DFT results

HSE06 ΔSCF on r2SCAN geometries gives the arsenic–vacancy complex (As(N)–V(N)) in GaN (gallium(III) nitride) (charge -1, atom: Ga with 2 N at 1.99 Å, 1 As at 2.33 Å and 1 Ga at 2.46 Å, 1.7 Å from the defect) (remark: such values missed their lab check, which had only other elements) a ΔEB(Ga 2p) relative to the perfect crystal of -0.95 eV.

HSE06 ΔSCF on r2SCAN geometries predicts that a Ga atom (with a share of the trapped electrons; neighbours O at 1.81 and 1.87 Å; nearest metal In at 2.80 Å; 2.3 Å from the defect) at an O vacancy holding one H (charge -1; as H on metal; the missing O was bonded to 1 In, 1 Ga and 2 Zn; nearest metals Zn at 2.0 Å, In at 2.1 Å, Zn at 2.3 Å, Ga at 2.4 Å and Zn at 2.9 Å) in amorphous In-Ga-Zn-O (In:Ga:Zn = 5:1:6) (remark: not checked against measurements; a learned potential made the glass; it may ionize in a larger cell; metals trap two of the electrons, and in HSE06 such forms are almost never as stable as charge +1; without the cell's charged background, about 0.2 eV higher per unit of positive charge) has a core-electron binding energy shift ΔCEBE of Ga 2p from the Ga mean in the defect-free film of -0.19 eV.

LAK ΔSCF on r2SCAN geometries gives a Ga atom (neighbours O at 1.82, 1.86, 1.88 and 1.90 Å; nearest metal Zn at 3.09 Å) in amorphous InGaZnO4 (cooled at 270 K/ps) (defect-free, quenched sample 8) (remark: not checked against measurements; a learned potential made the glass) a core-electron binding energy shift ΔCEBE of Ga 2p from the Ga mean in the defect-free film of 0.05 eV.

LAK ΔSCF on r2SCAN geometries predicts that the metal atom (of those within 4 Å) whose 1s level changes most at interstitial H (charge +1) in amorphous GaZnO_x (Ga/Zn = 1/2) (remark: not checked against measurements; a learned potential made the glass; without the cell's charged background, about 0.2 eV higher per unit of positive charge; most sites include a lasting rearrangement of the glass) has a mean shift in Ga 2p core-electron binding energy (ΔCEBE) across 5 sites where the atom is gallium, measured from that element's average in the defect-free film of 0.15 eV, a lowest Ga 2p binding energy shift among 5 Ga sites with respect to the Ga average in the defect-free film of -0.11 eV and a ΔBE(Ga 2p) relative to the Ga mean in the defect-free film (max of 5 Ga sites) of 0.47 eV.

HSE06 ΔSCF on r2SCAN geometries gives the chlorine–nitrogen complex (Cl(O)–N(O)) in β-gallia (charge 0, on the O site with 3 Ga at 1.84 to 1.94 Å and the O site with 4 Ga at 1.87 to 2.07 Å, atom: Ga with 4 O at 1.94 to 2.06 Å, 1 N at 1.96 Å and 1 Cl at 2.44 Å, 2.0 Å from the defect) (remark: such values missed their lab check, which had only other elements) a Ga 2p binding energy shift with respect to the corresponding site in the pristine bulk of -0.15 eV and a Ga 2p XPS chemical shift vs. the mean of all gallium sites in the defect-free crystal of -0.19 eV.

LAK ΔSCF on r2SCAN geometries predicts that the metal atom (of those within 4 Å) whose 1s level changes most at an O vacancy (charge +2) in amorphous InGaO_x (In/Ga = 1/1) (remark: not checked against measurements; a learned potential made the glass; without the cell's charged background, about 0.2 eV higher per unit of positive charge; some sites include a lasting rearrangement of the glass) has a mean shift in Ga 2p core-electron binding energy (ΔCEBE) across 6 sites where the atom is gallium, measured from that element's average in the defect-free film of -0.02 eV, a lowest Ga 2p binding energy shift among 6 Ga sites with respect to the Ga average in the defect-free film of -0.70 eV, a ΔBE(Ga 2p) relative to the Ga mean in the defect-free film (max of 6 Ga sites) of 0.57 eV, a mean shift in In 3d core-electron binding energy (ΔCEBE) across 10 sites where the atom is indium, measured from that element's average in the defect-free film of 0.21 eV, a lowest In 3d binding energy shift among 10 In sites with respect to the In average in the defect-free film of -0.66 eV and a ΔBE(In 3d) relative to the In mean in the defect-free film (max of 10 In sites) of 0.88 eV.

LAK ΔSCF on r2SCAN geometries predicts that a Ga atom (neighbours O at 1.83, 1.88 and 1.90 Å; H at 1.56 Å; nearest metal Zn at 2.95 Å; 1.56 Å from the defect) at an O vacancy holding two H (charge +2; as one H on metal and a hydroxyl; the missing O was bonded to 2 Ga and 2 Zn; nearest metals Ga at 1.8 Å, Zn at 2.6 Å, Zn at 2.9 Å, Ga at 3.0 Å and Zn at 3.1 Å) in amorphous GaZnO_x (Ga/Zn = 1/1) (remark: not checked against measurements; a learned potential made the glass; without the cell's charged background, about 0.2 eV higher per unit of positive charge) has a core-electron binding energy shift ΔCEBE of Ga 2p from the Ga mean in the defect-free film of 0.06 eV.

LAK ΔSCF on r2SCAN geometries predicts that a Ga atom (neighbours O at 1.83, 1.84, 1.85 and 1.87 Å; nearest metal Zn at 3.07 Å) in amorphous In-Ga-Zn oxide (In:Ga:Zn = 2:1:2) (defect-free, quenched sample 3) (remark: not checked against measurements; a learned potential made the glass) has a core-electron binding energy shift ΔCEBE of Ga 2p from the Ga mean in the defect-free film of 0.01 eV.

PBEsol ΔSCF on HSE06 geometries predicts that a Ga atom (bonded to 4 N at 1.95 to 1.97 Å; 1.0 Å into the GaN from the interface at the Ga face (0001) of GaN) in a stack of fully strained Al₀.₅Ga₀.₅N on (0001) GaN (remark: atoms' shifts narrowly missed their lab check; one small model of the interface; the alloy is an ordered stand-in) has an EB − ⟨EB⟩ for Ga 2p (average taken inside the GaN) of 0.13 eV, an initial-state Ga 2p CLS (vs. GaN interior average) of 0.12 eV and a screening contribution to the Ga 2p binding energy shift relative to the average in the GaN interior of 0.01 eV.

r2SCAN ΔSCF predicts that a random atom in amorphous InGaO_x (In/Ga = 1/2) (pristine) (remark: not checked against measurements; a learned potential made the glass) has a site-averaged Ga 2p CLS (4 sites, site BE minus mean Ga BE in the defect-free film) of 0.04 eV, a Ga 2p chemical shift with respect to the average Ga 2p binding energy in the defect-free film, lowest of 4 sites of -0.12 eV, a highest of 4 site-resolved gallium 2p binding-energy shifts, with the gallium mean in the defect-free film taken as zero of 0.15 eV, a site-to-site variation (1σ) in the Ga 2p core-level shift across 4 sites of 0.12 eV, a site-averaged In 3d CLS (4 sites, site BE minus mean In BE in the defect-free film) of 0.18 eV and an In 3d chemical shift with respect to the average In 3d binding energy in the defect-free film, lowest of 4 sites of -0.11 eV.

r2SCAN ΔSCF gives a Ga atom (with a share of the trapped electrons; neighbours O at 1.90, 1.90 and 1.91 Å; nearest metal In at 2.68 Å; 1.75 Å from the defect) at an O vacancy holding one H (charge -1; as H on metal; the missing O was bonded to 1 In and 2 Ga; nearest metals In at 1.6 Å, Ga at 1.7 Å, Ga at 2.0 Å, Zn at 3.4 Å and In at 3.8 Å) in amorphous In-Ga-Zn oxide (In:Ga:Zn = 1:2:1) (remark: not checked against measurements; a learned potential made the glass; metals trap two of the electrons, and in HSE06 such forms are almost never as stable as charge +1; without the cell's charged background, about 0.2 eV higher per unit of positive charge) a core-electron binding energy shift ΔCEBE of Ga 2p from the Ga mean in the defect-free film of -0.50 eV.

PBEsol ΔSCF on HSE06 geometries gives a Ga atom (bonded to 6 O at 1.87 to 2.28 Å; 3.1 Å from the defect's centre; at the interface) at an O vacancy (charge 0; 2.8 Å into the amorphous In3GaZn2O8 from the interface) in a stack of amorphous Al₂O₃ on an amorphous In₃GaZn₂O₈ substrate (remark: atoms' shifts narrowly missed their lab check; one small model of the interface; includes a wider rearrangement of the stack; not converged with the cell's size) a Ga 2p core-electron binding energy shift (ΔCEBE), zeroed at the interior average of the amorphous In₃GaZn₂O₈ film without the defect of 0.64 eV and a Ga 2p binding energy shift due to initial-state effects, relative to the line averaged over the interior of the amorphous In₃GaZn₂O₈ before the defect is introduced of 0.51 eV.

HSE06 ΔSCF on r2SCAN geometries gives a Ga atom (with a share of the trapped electrons; neighbours O at 1.82, 1.88 and 1.91 Å; nearest metal Ga at 2.63 Å; 1.57 Å from the defect) at an O vacancy (charge 0; the missing O was bonded to 1 In and 2 Ga; nearest metals Ga at 1.6 Å, Ga at 1.7 Å, In at 2.0 Å, Ga at 3.0 Å and Ga at 3.3 Å) in amorphous In-Ga-Zn oxide (In:Ga:Zn = 1:4:1) (remark: not checked against measurements; a learned potential made the glass) a core-electron binding energy shift ΔCEBE of Ga 2p from the Ga mean in the defect-free film of -0.10 eV.

LAK ΔSCF on r2SCAN geometries gives a Ga atom (with a share of the trapped electrons; neighbours O at 1.83, 1.85 and 1.87 Å; nearest metal Ga at 2.56 Å; 1.56 Å from the defect) at an O vacancy (charge 0; the missing O was bonded to 1 In and 2 Ga; nearest metals Ga at 1.5 Å, Ga at 1.6 Å, In at 2.3 Å, Zn at 3.1 Å and Ga at 3.4 Å) in amorphous In-Ga-Zn-O (In:Ga:Zn = 1:1:2) (remark: not checked against measurements; a learned potential made the glass) a core-electron binding energy shift ΔCEBE of Ga 2p from the Ga mean in the defect-free film of -0.39 eV.

HSE06 ΔSCF on r2SCAN geometries predicts that a Ga atom (neighbours O at 1.81, 1.82, 1.86 and 2.00 Å; nearest metal Ga at 3.14 Å; 2.42 Å from the defect) at interstitial H (charge +1; as a hydroxyl; nearest metals Ga at 2.4 Å, Zn at 2.8 Å, In at 2.8 Å, In at 3.4 Å and In at 3.5 Å) in amorphous In-Ga-Zn-O (In:Ga:Zn = 2:3:1) (remark: not checked against measurements; a learned potential made the glass; without the cell's charged background, about 0.2 eV higher per unit of positive charge) has a core-electron binding energy shift ΔCEBE of Ga 2p from the Ga mean in the defect-free film of 0.52 eV.

HSE06 ΔSCF on r2SCAN geometries gives a Ga atom (neighbours O at 1.83, 1.85, 1.85 and 1.86 Å; nearest metal In at 3.04 Å) in amorphous In-Ga-Zn-O (In:Ga:Zn = 2:2:1) (pristine, quenched model 8) (remark: not checked against measurements; a learned potential made the glass) a core-electron binding energy shift ΔCEBE of Ga 2p from the Ga mean in the defect-free film of 0.06 eV.

PBEsol ΔSCF on HSE06 geometries gives a Ga atom (bonded to 4 O at 1.84 to 1.88 Å; 6.5 Å into the amorphous In3GaZn2O8 from the interface) in a stack of amorphous HfO₂ on an amorphous In₃GaZn₂O₈ substrate (remark: atoms' shifts narrowly missed their lab check; one small model of the interface) a gallium 2p binding energy minus its average over the interior of the amorphous In₃GaZn₂O₈ layer of 0.02 eV, an initial-state contribution to the Ga 2p core-level shift relative to the mean line inside the amorphous In₃GaZn₂O₈ of 0.03 eV and a final-state part of the Ga 2p CLS (vs. a-In₃GaZn₂O₈ interior mean) of -0.01 eV.

LAK ΔSCF on r2SCAN geometries gives a Ga atom (neighbours O at 1.80, 1.83 and 1.88 Å; H at 1.63 Å; nearest metal Ga at 3.05 Å; 1.63 Å from the defect) at an O vacancy holding two H (charge 0; as two H on metals; the missing O was bonded to 2 Ga and 1 Zn; nearest metals Ga at 1.9 Å, Ga at 2.0 Å, Zn at 2.2 Å, Ga at 3.1 Å and Ga at 3.2 Å) in amorphous In-Ga-Zn-O (In:Ga:Zn = 1:3:2) (remark: not checked against measurements; a learned potential made the glass) a core-electron binding energy shift ΔCEBE of Ga 2p from the Ga mean in the defect-free film of -0.06 eV.

r2SCAN ΔSCF predicts that interstitial hydrogen (Hᵢ) in GaAs (gallium(III) arsenide) (charge +1, atom: Ga with 1 H at 1.87 Å and 3 As at 2.40 Å, 1.9 Å from the defect) (remark: such values missed their lab check, which had only other elements; one k-point can split like atoms by about 0.3 eV) has a ΔEB(Ga 2p) relative to the perfect crystal of 0.76 eV, an initial-state contribution to the Ga 2p core-level shift relative to the perfect crystal of 0.78 eV and a core-hole screening component of the gallium 2p XPS chemical shift vs. the defect-free crystal of -0.02 eV.

LAK ΔSCF on r2SCAN geometries gives a Ga atom (with a share of the trapped electrons; neighbours O at 1.88, 1.88 and 1.94 Å; nearest metal In at 2.84 Å; 1.5 Å from the defect) at an O vacancy (charge 0; the missing O was bonded to 2 In and 1 Ga; nearest metals Ga at 1.5 Å, In at 1.8 Å, In at 2.5 Å, Ga at 3.4 Å and Zn at 3.5 Å) in amorphous In-Ga-Zn-O (In:Ga:Zn = 3:1:2) (remark: not checked against measurements; a learned potential made the glass) a core-electron binding energy shift ΔCEBE of Ga 2p from the Ga mean in the defect-free film of -0.14 eV.

r2SCAN ΔSCF on HSE06 geometries predicts that a Ga atom (bonded to 4 N at 1.88 to 2.29 Å; 2.0 Å from the defect's centre; 5.8 Å into the GaN from the interface at the N face (000-1) of GaN) at interstitial H (charge +1; 4.7 Å into the GaN from the interface at the Ga face (0001) of GaN) in a stack of SiO₂ on the polar planes of GaN (remark: atoms' shifts narrowly missed their lab check; one small model of the interface) has a change in the same atom's Ga 2p binding energy on introducing the defect of 1.08 eV.

HSE06 ΔSCF gives a Ga atom (bonded to 3 As at 2.38 to 2.45 Å; 3.1 Å from the defect's centre; 3.1 Å into the In0.5Ga0.5As from the interface) at an As vacancy (charge +1; 4.8 Å into the In0.5Ga0.5As from the interface) in a stack of Al₂O₃/cation-terminated In₀.₅Ga₀.₅As(001) (remark: atoms' shifts narrowly missed their lab check; one small model of the interface; the alloy is an ordered stand-in) a change in the same atom's Ga 2p binding energy on introducing the defect of 0.73 eV.

HSE06 ΔSCF on r2SCAN geometries gives a Ga atom (neighbours O at 1.82, 1.82, 1.84 and 1.96 Å; nearest metal Zn at 2.95 Å; 2.44 Å from the defect) at interstitial H (charge +1; as a hydroxyl; nearest metals Ga at 2.4 Å, In at 2.7 Å, In at 2.7 Å, Ga at 2.9 Å and Ga at 3.1 Å) in amorphous In-Ga-Zn-O (In:Ga:Zn = 4:1:1) (remark: not checked against measurements; a learned potential made the glass; without the cell's charged background, about 0.2 eV higher per unit of positive charge) a core-electron binding energy shift ΔCEBE of Ga 2p from the Ga mean in the defect-free film of 0.33 eV.

LAK ΔSCF on r2SCAN geometries predicts that a Ga atom (with a share of the trapped electrons; neighbours O at 1.83, 1.91 and 1.93 Å; nearest metal In at 2.75 Å; 2.83 Å from the defect) at interstitial H (charge -1; as a hydroxyl; nearest metals In at 2.6 Å, Ga at 2.8 Å, Ga at 2.8 Å, In at 2.9 Å and Ga at 3.0 Å) in amorphous InGaO_x (In/Ga = 3/1) (remark: not checked against measurements; a learned potential made the glass; it may ionize in a larger cell; metals trap two of the electrons, and in HSE06 such forms are almost never as stable as charge +1; without the cell's charged background, about 0.2 eV higher per unit of positive charge) has a core-electron binding energy shift ΔCEBE of Ga 2p from the Ga mean in the defect-free film of -0.70 eV.